DFT results

AlN(101̄0) with 1 ML NH₂ atop surface Al and 1 ML H atop surface N (one per site), band of the C-H stretch of CH3 bonded to N (mixed with the antisymmetric C-H stretch of CH3 bonded to N; the 2nd highest in wavenumber of 3 such; one mode per cell) at the reacting site after the step N-H* + Hf(NMe2)4 → N-Hf(NMe2)3* + HNMe2, cell covering 0.9 square nanometres by PBEsol (remark: not checked against measurements; the product may have lower forms) → out-of-plane IR intensity per cell 56 km/mol
Si (space group Fd3̄m, no. 227), C substituting for Si at the Lomer dislocation, Burgers vector 1/2⟨110⟩, line along ⟨110⟩, glide plane (001), core structure: 5/7 ring, one defect per 15.4 Å of line by HSE06 on r²SCAN geometries (remark: not checked against measurements; the crystal between the cell's cores is strongly sheared) → lowest-formation-energy charge state in the dislocation core, EF at midgap 0.00 e, most stable charge state in the bulk with the Fermi level at mid-gap 0.00 e
α-cristobalite SiO₂(101) with 4.9 Q³ silanols/nm², C atom (bonded to 3 H and C; one of 6 alike) of intact adsorbed Al(OiPr)3, areal coverage of 0.61 per square nanometer by r²SCAN on r²SCAN+rVV10 geometries → ground-state QTAIM charge of C 0.02 e, Bader charge of C with the core hole (hole charge included) -1.10 e, adsorbate Bader electron gain in the core-hole state (overstates charge transfer) 0.04, full span of initial-state C 1s XPS shifts within the set of like atoms (highest − lowest) 0.24 eV
monoclinic HfO₂ (space group P2₁/c, no. 14), B_Hf defect, charge +1, spin 1, about C1 symmetry, nucleus: Hf with 7 O at 2.03 to 2.25 Å, 6.3 Å from the atom with the most spin by r²SCAN on HSE06 geometries (remark: a lower, rearranged state exists) → net unpaired spin inside the atomic Voronoi polyhedron 0.008 electrons
Si–N bond cleavage by HF together with H₃O⁺ in the silicon nitride cluster model Si(NH₂)F₂-NHSiH₃ in aqueous solution, 3 additional explicit water molecules, 1 M preassociated etchant, associative pathway by r²SCAN-D4/SMD//B3LYP-D4 (remark: this method missed its lab check; probably overstates the barrier, as another protonated group would leave first; ωB97M-V's Si-N barriers are far below those from measured etch rates) → Gibbs free energy of activation ΔG‡ at 25 °C for the greatest climb from the reactants or any previously reached minimum (whether or not on the path) 46.4 kJ mol⁻¹, log10 k (Eyring, per bond, k in s⁻¹, 25 °C, 1 M preassociated etchant) 4.7
amorphous ternary oxide containing indium and gallium in a mole ratio of 1 to 1, O atom (bonded to 3 Ga; 3.05 Å from the defect) at interstitial H (charge -1; as a hydroxyl; nearest metals Ga at 2.5 Å, Ga at 2.5 Å, Ga at 2.5 Å, In at 2.5 Å and Ga at 3.1 Å) by HSE06 on r²SCAN geometries (remark: such values missed their lab check; a learned potential made the glass; metals trap two of the electrons, and in HSE06 such forms are almost never as stable as charge +1; includes a lasting rearrangement of the glass) → ¹⁷O C_Q 2.44 MHz
N on O's site in amorphous Ga-Zn oxide (Ga:Zn = 1:5), mean over sites by DD-PBE0 (remark: a learned potential made the glass; not checked against measurements, and a related check on crystals missed; a single hole may be bound too weakly) → effective U of the defect 0.37 eV
Ru (space group P6₃/mmc, no. 194), freestanding 0.64 nm (0001) film, 3 layers of atoms, upper face decorated with ordered chlorine adatoms (7.9 nm⁻²), J ∥ [11̄00], T = 300 K by r²SCAN (remark: not checked against measurements; the adsorbed atoms are so close that they probably repel and overlap) → Sharvin conductance per unit width with EF shifted by -0.2 eV 12.3 G₀/nm, Sharvin conductance per unit width with EF shifted by -0.1 eV 12.2 G₀/nm, Sharvin conductance per unit width with EF shifted by +0.1 eV 11.9 G₀/nm, Sharvin conductance per unit width with EF shifted by +0.2 eV 12.0 G₀/nm
Ir_5 cluster supported on a MoSe₂ monolayer, lowest-energy geometry found, no chemical reaction with the support by rev-vdW-DF2 (remark: the same calculation in r2SCAN+rVV10 missed its lab check) → formation energy per atom relative to the bulk metal 2.92 eV, E_bind per atom, free-atom reference (positive = stable) 4.79 eV
aqueous conversion of C3H3O4⁻ (singlet, closed by a hydrogen bond from an acidic OH to another of its oxygens, protonated at carboxyl O) to C3H3O4⁻ (singlet, protonated at carboxyl O), ligand, in any protonation state: malonate by PBE0-D3(BJ)/SMD//B3LYP-D4 with no outer waters (remark: not checked against measurements) → ΔG°(25 °C) 29.5 kJ mol⁻¹
monoclinic ZrO₂(1̄11), hydroxylated (4.5 bridging OH per nm²), reaction O-H* + RuO4 → O-RuO3(OH)*, cell footprint 1.33 nm² by optB88-vdW//r²SCAN+rVV10 (remark: r2SCAN+rVV10 missed its lab check on barriers; includes a rearrangement of the surface) → activation energy Ea referenced to the adsorbed state 0.98 eV
interstitial hydrogen in amorphous indium gallium oxide (In:Ga = 1:2), Fermi level at the conduction band minimum (CBM), statistics over 30 possible electron trap sites by HSE06 (relaxed in HSE06) (remark: a learned potential made the glass) → fraction of sites with stable charge state +1 100 %
4H-SiC (P63mc) with Al on 2.78% of the Si sites (1.3×10²¹ cm⁻³), periodic array of neutral dopants, site beside 4 C (hexagonal), at the undoped r2SCAN lattice, site symmetry 3m, no spin-orbit coupling by LAK on r²SCAN geometries (remark: not checked against measurements; another form is close in energy, and other methods may prefer it) → hole–dopant coupling strength (RMS matrix element × cell volume, Δk = 0.79 Å⁻¹, 0.27 eV from the VBM) 70 eV Å³
one N atom replacing one O atom in amorphous Ga-Zn oxide (Ga:Zn atomic ratio 5:1), in place of an O atom that was bonded to two Ga (1.90, 1.92 Å) and two Zn (2.01, 2.12 Å) by HSE06 (relaxed in HSE06) (remark: a learned potential made the glass; not checked against measurements, and a related check on crystals missed; one site in one model) → (0/1+) thermodynamic transition level below the conduction band edge 1.38 eV, (1-/0) thermodynamic transition level below the conduction band edge 1.76 eV, (1-/1+) thermodynamic transition level above the valence band edge 1.86 eV, (0/1+) thermodynamic transition level above the valence band edge 2.05 eV, (1-/0) thermodynamic transition level above the valence band edge 1.67 eV
bare AlAs(110) surface, reaction P (adatom) + As (top layer) → P (top layer) + As (adatom) (an adatom's exchange into the top layer), cell cross-section 1.36 nm² parallel to the surface by RPBE//r²SCAN+rVV10 (remark: not checked against measurements) → reaction energy (negative = exothermic) -0.13 eV, reaction energy to the product, at the best site found -0.27 eV
bixbyite In2O3 (space group Ia-3), Ga on In's site, S6-symmetric In site, charge +2 by HSE06 (remark: rough, as an atom is too loosely held to be harmonic) → on-site IFC of Ga (softest axis) 6.2 eV/Å², intermediate principal on-site spring constant k_mid of gallium 23.9 eV/Å², Ga self-force constant along the stiffest principal axis 24.6 eV/Å²
a Si dangling bond (backed by two Si and one O) with added H near the interface of SiO2 on Si(001), 1.3 Å into the Si from interface 1 by HSE06 (remark: one site in one model) → total spin magnetic moment (q = 0) 0.00 Bohr magnetons
w-Al₀.₆₇Sc₀.₃₃N:(Hf,C) with Hf substituting 2.08% of cations and C substituting 2.08% of anions, σ = 0, monodomain, single SQS configuration, Al₃₁Sc₁₆HfCN₄₇ by r²SCAN (remark: not checked against measurements) → e33 2.63 C/m2, e31 -0.72 C/m2, e15 -0.20 C/m2, e31,f -2.44 C/m2
reaction SiOF(OH)(g) → SiOF(g) + OH(g) by B2GP-PLYP-D3(BJ)//ωB97X-D3(BJ) (remark: not checked against measurements) → bond dissociation energy at 0 K 5.28 eV
splitting of chemisorbed SiBrN(CH₃)₂ into adsorbed SiN(CH₃)₂ and a bromine adatom on Si-terminated C54-type TiSi₂(111) by harmonic transition-state theory on optB88-vdW//rev-vdW-DF2 (remark: the same calculation in rev-vdW-DF2 missed its lab check on barriers) → log10(k1/s⁻¹), forward step, T = 200 °C 8.8, log10(k1/s⁻¹), forward step, T = 300 °C 9.7, log10(k1/s⁻¹), forward step, T = 400 °C 10.3, log10(k_rev/s⁻¹) at 300 °C, per site at unit coverages 11.0
atomic Cl on the stepped Ir(211) surface, 1.4 Cl/nm², most stable site by rev-vdW-DF2 → Cl z-coordinate relative to the top atoms of the clean slab (positive towards vacuum) 1.93 Å, r(Cl–nearest Ir) 2.38 Å, partial charge on Cl from Bader analysis -0.33 e
dissociation of adsorbed SiF₂N(CH₃)₂ into adsorbed SiFN(CH₃)₂ and an adsorbed F atom on Si-terminated IrSi(011) (axes b < a < c) by optB88-vdW//rev-vdW-DF2 (remark: the same calculation in rev-vdW-DF2 missed its lab check) → activation barrier relative to the adsorbed reactant 0.70 eV
gas-phase reaction ZnH(SiH3) → Zn(SiH3) + H by PBE0-D3(BJ) → Zn-H bond distance to the departing ligand in the reactant complex 1.539 Å, sum of Wiberg-Mayer bond orders to the leaving ligand 0.49, relaxed bond stiffness (inverse compliance) of the bond being cleaved 211 N/m, q_Bader(LG), reactant (LG = leaving group) -0.37 e, vertical electronic dissociation energy (unrelaxed fragments) 319 kJ mol⁻¹
WF6 adsorbed on fluorinated wurtzite ZnO(10-10), with 11.9 F per nm², coverage 0.75 per nm², intact by r²SCAN+rVV10 (remark: the surface is metastable, as it has a lower form; at best metastable, as a reacted form is lower in r2SCAN+rVV10; a bond of the surface opens) → closest bonding distance of adsorbate F to surface Zn 1.98 Å, closest bonding distance of adsorbate W to surface O 1.86 Å, largest-magnitude change in W-F bond length on adsorption (signed) 0.140 Å
clean (100)-oriented TiN surface, reaction [CO2]H* + RuO4 → [CO2]ORuO2(OH)* at a full inhibitor layer of HCOOH (bound by HCOOH → CHO2* + ½ H2; 5.6 per nm²), 1.78 nm² supercell, gas pressure 10 Pa by transition-state theory on optB88-vdW//r²SCAN+rVV10 (remark: not checked against measurements; its electronic state is in doubt; with estimated vibrations) → log10 of the reverse rate constant in s⁻¹ at 250 °C -4.7, log10 of the reaction probability at 250 °C -2.6
bare (111) face of copper, reaction Mo(MeCp)(CO)2(NO) → C8H6MoNO3* + H* (by C-H scission; Mo(MeCp)(CO)2(NO) = dicarbonyl(methylcyclopentadienyl)(nitrosyl)molybdenum), cell footprint 0.88 nm² by r²SCAN+rVV10 → dTS(C–H) of the bond cleaved in the reaction 1.66 Å, lower bound on the magnitude of the imaginary vibrational frequency at the transition state 819 cm^-1
PtAl₂ (space group Fm3̄m, no. 225), O substituting for Al in an off-center position by r²SCAN (remark: a host atom left its site as it relaxed) → ΔV_rel, 192-site supercell 1.8 Å^3, nearest defect atom–Al distance 1.80 Å, Δr(O), displacement of the defect atom from the site centre 1.32 Å, QTAIM charge of the O defect atom -1.51 e
P21/c monoclinic phase of Hf₀.₅Zr₀.₅O₂ with Gd dopants at 6.25% of cation sites and charge-neutralizing O vacancies at 1.56% of sites, zero external stress, random alloy modelled by one Hf₁₅Zr₁₅Gd₂O₆₃ SQS by LDA (remark: not checked against measurements) → relative energy (polar Pca2_1 phase = 0) -29.6 meV per formula unit
a-Si₃N₄ slab terminated by NH₂ (4.3 nm⁻²) and NH (4.3 nm⁻²), reaction [C5H8O2]H* + RuO4 → [C5H8O2]ORuO2(OH)* at a full inhibitor layer of pivalic acid (bound by tBuCOOH + NH2* → C5H9O2* + NH3; 3.4 per nm²), less one molecule per cell,, 1.16 nm² supercell, gas pressure 10 Pa by transition-state theory on rev-vdW-DF2//r²SCAN+rVV10 (remark: not checked against measurements; an unconfirmed saddle; its edge-sharing tetrahedra may be unusually reactive; one patch of a glass that a learned potential made; the slab has a lower form; with estimated vibrations) → log10 of the site-normalized net reaction rate in s⁻¹ at 150 °C, with competing channels neglected -6.9, log10 of the site-normalized net reaction rate in s⁻¹ at 250 °C, with competing channels neglected -5.5, log10 of the site-normalized net reaction rate in s⁻¹ at 350 °C, with competing channels neglected -5.0
wurtzite GaN co-doped with Zn (33.3% of cation sites) and Ta (16.7% of cation sites), zero external stress, random alloy modelled by one Ga₂₄Zn₁₆Ta₈N₄₈ SQS by r²SCAN (remark: the same calculation in r2SCAN+rVV10 missed its lab check) → in-plane optical dielectric constant (perpendicular to c) 6.22, high-frequency relative permittivity ε∞ along c 6.55
the reaction Al(CH3CH(CH3)O)(C2H5)2* → Al(CH3CH(CH3)O)(C2H5)* + C2H5* on Al-terminated γ-TiAl(110) by optB88-vdW//rev-vdW-DF2 (remark: this method puts whole depositions too far uphill) → energy of reaction with all species adsorbed separately -0.05 eV
thermal atomic layer deposition of Rh on the (111) face of rhodium from dicarbonyl(η5-ethylcyclopentadienyl)rhodium(I) and then O₃, doses: 10 Pa for 2 s then 100 Pa for 10 s, with 5 s purges by a mean-field microkinetic model on optB88-vdW//rev-vdW-DF2 (worse than guessing on published processes) (remark: this model missed its lab check; the model has no sink for the precursor's carbon, so any that stays limits growth; no growth of Rh, with solid RhO2 favoured; that may be false, as this functional puts deposition too far uphill) → net Rh gain per ALD cycle at a substrate temperature of 100 °C 0.00 atoms/nm²